adsorbate-free Cu(100) surface, ordered monolayer of the phosphonic acid C10H6F17O3P (R-PO(OH)2 → RPO3H* + ½ H2, R = 1H,1H,2H,2H-perfluorodecyl), 1-molecule cell, 3.16 molecules/nm² | rev-vdW-DF2 (remark: this kind of calculation missed its lab check; such tilts were far too large) | chain tilt with respect to the substrate normal: 43 deg
adsorbate-free W(110) surface, ordered monolayer of the phosphonic acid C6H6F9O3P (R-PO(OH)2 → RPO3H* + ½ H2, R = 1H,1H,2H,2H-perfluorohexyl), 1-molecule cell, 3.54 molecules/nm² | rev-vdW-DF2 (remark: this kind of calculation missed its lab check; such tilts were far too large) | chain tilt with respect to the substrate normal: 36 deg
hydroxylated α-Al2O3(0001), with 15.3 bridging OH per nm², ordered monolayer of the silanetriol C11H26O3Si (O-H* + R-Si(OH)3 → O-Si(OH)2R* + H2O, R = undecyl), 5.11 molecules per nm², 1 per cell | rev-vdW-DF2 (remark: this kind of calculation missed its lab check; such tilts were far too large; the silanes aren't cross-linked) | chain tilt with respect to the substrate normal: 10 deg
adsorbate-free Co(0001) surface, ordered monolayer of the phosphonic acid C8H19O3P (R-PO(OH)2 → RPO3H* + ½ H2, R = octyl), 1-molecule cell, 3.81 molecules/nm² | rev-vdW-DF2 (remark: this kind of calculation missed its lab check; such tilts were far too large) | chain tilt with respect to the substrate normal: 51 deg
bare Mo(110), ordered monolayer of the amine C10H6F17N (R-NH2 → RNH2*, R = 1H,1H,2H,2H-perfluorodecyl), 2.38 molecules per nm², 1 per cell | rev-vdW-DF2 (remark: this kind of calculation missed its lab check; such tilts were far too large) | chain tilt with respect to the substrate normal: 56 deg
TiO2(101) (anatase, clean surface), ordered monolayer of the sulfonic acid C6H6O3S (R-SO3H → RSO3* + H*, R = phenyl, H* on a surface anion), 1-molecule cell, 2.58 molecules/nm² | rev-vdW-DF2 (remark: this kind of calculation missed its lab check; such tilts were far too large) | chain tilt with respect to the substrate normal: 43 deg